Simulation summary

Task: estimate the r2SCAN+rVV10 result for HCl-loaded (6.1 per nm²) GaN(101̄0) with one NH₂ bound to each top Ga and one H bound to each top N (A = 0.99 nm² per surface cell).
Answer: q_Ga from Bader analysis before modification, averaged over surface Ga that will bond to 1 added Cl 1.69 e, ⟨q_Bader⟩ after modification, surface Ga coordinated by 1 added Cl 1.67 e, d_bb(Ga–N), mean over intact back bonds, before modification, surface Ga bonded to 1 added Cl 1.954 Å and post-modification average Ga–N back-bond distance (unbroken bonds) at surface Ga sites with 1 added Cl 1.936 Å

Task: estimate the optB88-vdW//rev-vdW-DF2 result for O₃ adsorbed on Ru(0001) precovered with 1.3 hfac per nm² (1.59 nm² cell, hfac: hexafluoroacetylacetonate) (remark: the same calculation in rev-vdW-DF2 missed its lab check on clean surfaces; an adsorbed state may be short-lived; only a state on top of the layer, and a chemisorbed one may have been missed; it may split as it lands).
Answer: adsorption energy ΔE_ads (exothermic negative) -0.30 eV

Q: What does r2SCAN + T-matrix and Boltzmann transport give for a substitutional B impurity at the Ga site (B_Ga) in indium gallium zinc oxide (space group R3m) (ordered host, 1×10²⁰ defects per cm³ in charge state 0) (remark: this method missed its lab check; the real, disordered material conducts heat much less well)?
A: The average phonon-defect relaxation rate 1/τ at 1.5 THz, force-constant change only is 1.9 ns⁻¹.

Q: What does hybrid DFT (HSE06) give for near-interface oxygen vacancy in a-SiO₂/a-InGaZnO₄, structural model 2 (1.8 Å into the amorphous SiO2 from interface 1, total charge 0, reaction: among the atoms of Si-Si + NH3, a step that breaks Si-H and N-H and forms Si-H and N-H) (remark: one path at one site in one model; only one step of a longer route, starting from an intermediate; not checked against measurements)?
A: The E_IS relative to neutral site + NH₃(g) is -1.93 eV and the energy change from the isolated neutral site and gaseous NH₃ to the final state is -1.93 eV.

Task: estimate the HSE06 on r2SCAN geometries result for an In atom (neighbours O at 2.12, 2.13, 2.13, 2.17 and 2.18 Å; nearest metal Zn at 2.99 Å; 2.37 Å from the defect) at an O vacancy (charge +2; the missing O was bonded to 2 In and 1 Ga; nearest metals Ga at 2.1 Å, In at 2.4 Å, In at 2.4 Å, In at 3.5 Å and Ga at 3.7 Å) in amorphous In-Ga-Zn oxide (In:Ga:Zn = 3:2:1) (remark: such values missed their lab check, which had only other elements; a learned potential made the glass).
Answer: quadrupole coupling constant C_Q of ¹¹⁵In 193 MHz and asymmetry parameter η of the electric field gradient tensor 0.69

Task: estimate the ωB97M-V/C-PCM//B3LYP-D4 result for the aqueous oxidation of the Si-Si bond of SiH2-SiH2 in the ring SiH2(SiH2)5 (a cluster model of amorphous silicon) by H2O2 (1 M etchant, +3 explicit H2O, multi-step oxidation) (remark: this method missed its lab check; in ωB97M-V/SMD it lies below a neighboring minimum, so is no barrier from that side).
Answer: Gibbs free energy of the first transition state (Si-O bond formation and 2 H transfers) relative to the separated reactants at 25 °C 114.3 kJ mol⁻¹

Q: What does r2SCAN+rVV10 give for Mg on Se's site in free-standing monolayer 2H-WSe2 (remark: such values missed their lab check)?
A: The transition level ε(0/+) measured from the VBM is 0.30 eV, the transition level ε(0/+) measured down from the CBM is 1.40 eV, the vacuum-aligned ε(+1/0) is -5.04 eV, the transition level ε(-/0) measured from the VBM is 1.48 eV, the transition level ε(-/0) measured down from the CBM is 0.22 eV and the vacuum-aligned ε(0/-1) is -3.86 eV.

Task: estimate the DD-PBE0 on HSE06 geometries result for Al on Si's site next to P on Si's site in Si2N2O (space group Cmc21) (charge -1, spin 1/2, about C1 symmetry, nucleus: Al with 1 O at 1.78 Å and 3 N at 1.82 to 1.84 Å, part of the defect, 2.9 Å from the atom with the most spin) (remark: this charge is never the stable one).
Answer: quadrupole coupling constant C_Q(²⁷Al) 6.13 MHz and spin-up minus spin-down electron count in the atom's Voronoi cell 0.001 electrons

Task: estimate the ωB97X-D3(BJ) result for gaseous Hf(OMe)4(thf) (name: tetramethoxo(tetrahydrofuran)hafnium).
Answer: Hf partial atomic charge (Hirshfeld) 0.78 e, Hirshfeld charge of the least positive methoxo (OCH₃) ligand -0.26 e, max. Hirshfeld charge per OMe ligand -0.23 e and summed Hirshfeld atomic charges of the THF ligand 0.21 e

Task: estimate the r2SCAN ΔSCF result for an In atom (neighbours O at 2.11, 2.21, 2.22, 2.23, 2.45 and 2.51 Å; H at 1.92 Å; nearest metal In at 3.33 Å; 1.92 Å from the defect) at an O vacancy with one H 3.8 Å away (charge -1; as H on metal; the missing O was bonded to 3 In; the metals nearest to the vacant site are In at 1.8 Å, In at 1.9 Å, In at 2.2 Å, In at 3.5 Å and In at 3.5 Å) in amorphous In2O3 (remark: not checked against measurements; a learned potential made the glass; it may ionize in a larger cell; metals trap two of the electrons, and in HSE06 such forms are almost never as stable as charge +1; without the cell's charged background, about 0.2 eV higher per unit of positive charge).
Answer: In 3d chemical shift in binding energy, referenced to the average of all In sites in the defect-free film -0.03 eV

Task: estimate the r2SCAN with a full core hole result for an O atom (neighbours Zn at 1.89 Å (which has 2 O), Zn at 1.92 Å (4 O), Zn at 1.95 Å (4 O); 2.8 Å from the defect) at an O vacancy (charge 0; the missing O was bonded to 4 Zn; nearest metals Zn at 1.4 Å, Zn at 1.4 Å, Zn at 1.7 Å, Zn at 3.1 Å and Zn at 3.4 Å) in a-Ga-Zn-O (cation ratio Ga:Zn = 1:2) (1 eV smearing, energy calibration from the experimental ZnO peak position) (remark: not checked against measurements; a learned potential made the glass).
Answer: cross section at the 1st of 3 maxima in the O K-edge NEXAFS spectrum 0.91 Mb, O K-edge absorption cross section at the 2nd of 3 peaks 1.00 Mb and absolute height of the 3rd of 3 oxygen K-edge absorption peaks 0.52 Mb

Q: What does r2SCAN+rVV10 give for a shorted capacitor of polar (Pca21) Hf0.5Zr0.5O2 (001) between Ni(001) electrodes (6 cation planes thick, ordered alloy, fcc Ni strained to fit the film, abrupt single-domain model, polarization counted from cubic fluorite, planes counted from the interface that the polarization points away from) (remark: not checked against measurements)?
A: The Fermi-level density of states of cation layer 1 is 0.037 per eV per cation, the Fermi-level density of states of cation layer 2 is 0.0021 per eV per cation, the Fermi-level density of states of cation layer 3 is 0.00016 per eV per cation, the Fermi-level density of states of cation layer 4 is 0.00040 per eV per cation, the Fermi-level density of states of cation layer 5 is 0.0043 per eV per cation and the Fermi-level density of states of cation layer 6 is 0.071 per eV per cation.